DFT results

[PBEsol] PtNi3GeSi3 [Pm] (remark: doubtful: it includes the strain energy of another functional's geometry): ΔHf = -0.5 eV/atom
[AM05] ordered Cd0.75Zn0.25Se [Cmmm]: ΔHf = -0.4 eV/atom
[PBEsol] ordered K0.5Na0.5HO [Pm]: ΔHf = -1.3 eV/atom
[MACE-MPA-0 (machine-learned potential)] calcium hafnium oxide CaHfO2 [R3m]: ΔHf = -2.6 eV/atom
[PET-OMAD-S (machine-learned potential)] ordered CdS0.2Se0.8 [I-4m2]: ΔHf = -0.6 eV/atom
[PBEsol] cesium dysprosium copper chloride Cs2DyCuCl6 [Fm-3m]: ΔHf = -1.8 eV/atom
[WC] copper cadmium gallium sulfide CuCd2GaS4 [Cm]: ΔHf = -0.6 eV/atom
[PW91] anatase HfO2 (remark: doubtful: it includes the strain energy of another functional's geometry): ΔHf = -3.5 eV/atom; vs experiment: HfO2 (monoclinic, P21/c): formation enthalpy -1144.7 kJ/mol, or -3.9547 eV/atom (298 K)
[PBE] ordered Ga1.5Al1.5N2As [Cm]: ΔHf = -0.4 eV/atom
[PET-OMat-S (machine-learned potential)] Ge2Sc2Se2Te3 [Cm]: ΔHf = -0.8 eV/atom
[PBEsol] thallium scandium fluoride Tl3ScF6 [Fm-3m] (remark: doubtful: it includes the strain energy of another functional's geometry): ΔHf = -2.6 eV/atom
[vdW-DF-cx] bismuth scandium aluminum oxide Bi2ScAlO6 [P4/mmm]: ΔHf = -2.4 eV/atom